rSCAN gives cubic ordered LiI0.25Cl0.75 (space group #221) (remark: doubtful: it includes the strain energy of another functional's geometry) a LiCl–LiI mixing energy (Fm-3m endmembers as reference) of 73.25 meV atom⁻¹.

PBEsol predicts that a V_Ba^{0} center in tetragonal ordered Ba0.5Sr0.5Cl2 (space group #123) (24-atom cell, chemical potentials of the pure elements) has a defect formation enthalpy ΔHf of 10.27 eV.